Calculated properties

crystal, space group, theory, remark, formation energy [eV per atom]
orthorhombic ZrPdSn, Pnma, HSE06, doubtful: it includes the strain energy of another functional's geometry, -0.8